Simulation summary

| Crystal | Space group | System | Theory | Result |
|---|---|---|---|---|
| tetragonal TaGeSi | P4/nmm, tetragonal | - | r2SCAN | bulk modulus 170 GPa |
| rhombohedral potassium iridium tantalum oxide K₂IrTa₃O₁₂ | R3̄m, rhombohedral | - | r2SCAN | field gradient Vzz (K) 0.56 ×10²¹ V/m²; field gradient's asymmetry (K) 0.00; quadrupole coupling size (K) 0.818 MHz; highest NQR line (K) 0.409 MHz; field gradient Vzz (Ta) 19.4 ×10²¹ V/m²; field gradient's asymmetry (Ta) 0.05 |
| hexagonal intermetallic Zr₂PtAl₃ | P6₃/mmc, hexagonal | - | r2SCAN | Curie Weiss temperature 102 K |
| orthorhombic intermetallic Ca₃Ag₃In₈ | Immm, orthorhombic | - | r2SCAN | width of hyperbolic range 0.00 eV; mean interband ε2 from 800 to 2500 nm 40 |
| monoclinic sodium manganese zirconium sulfide Na₂MnZr₂S₆ | C2/m, monoclinic | - | r2SCAN | distance to the next valence band of its spin 0.06 eV |
| tetragonal La₂Cu₂AsO₂S | P4mm, tetragonal | - | r2SCAN | reflectance (450 nm) 22 %; reflectance (550 nm) 22 %; reflectance (633 nm) 17 %; reflectance (650 nm) 16 % |
| orthorhombic intermetallic BaPd₂Bi | Pmmn, orthorhombic | - | r²SCAN+rVV10 | reflectance (450 nm) 34 %; reflectance (550 nm) 45 %; reflectance (633 nm) 43 %; reflectance (650 nm) 43 % |
| tetragonal intermetallic Ba₂Pd₄AuIn₃ | P4̄m2, tetragonal | - | r2SCAN | calculated band gap with spin-orbit coupling 0.00 eV |
| Ba6Ru3O14 | P3 | 99Ru Mössbauer spectrum | r2SCAN | mean isomer shift against Ru metal 0.17 mm/s |
| monoclinic MnNBr₃ | C2/m, monoclinic | - | r²SCAN+U+rVV10 | mean electron effective mass 5.30 m_e |
| monoclinic lanthanum magnesium manganese oxide La₂MgMnO₆ | C2/m, monoclinic | - | r²SCAN+U | mean electron effective mass 2.10 m_e |
| orthorhombic strontium iron oxide Sr₄Fe₄O₁₁ | Cmmm, orthorhombic | - | r²SCAN+U | elastic constant (C11) 234 GPa; elastic constant (C12) 90.8 GPa; elastic constant (C13) 85.8 GPa; elastic constant (C22) 307 GPa; elastic constant (C23) 81.4 GPa; elastic constant (C33) 296 GPa |
| monoclinic intermetallic CoRh₆Pd | C2/m, monoclinic | - | r2SCAN | volume 13.6 Å³/atom |
| tetragonal intermetallic Ni₂Cu₇Zn₃ | I4/mmm, tetragonal | - | r2SCAN | elastic constant (C11) 196 GPa; elastic constant (C12) 140 GPa; elastic constant (C13) 142 GPa; elastic constant (C33) 193 GPa; elastic constant (C44) 89.3 GPa; elastic constant (C66) 91.6 GPa |
| monoclinic rubidium lead neptunium bromide Rb₂PbNpBr₈ | P2/m, monoclinic | - | r²SCAN+U | sizes of spin moments (with spin-orbit coupling, Np) 2.84 μB; net spin moment (with spin-orbit coupling) 2.88 μB per formula unit |
| triclinic C₁₈H₃₂Cl₂N₁₂O₄Zn | P1̄, triclinic | - | r²SCAN+rVV10 | energy above hull 160 meV/atom; cohesive energy 4.45 eV/atom; density 1.55 g/cm³ |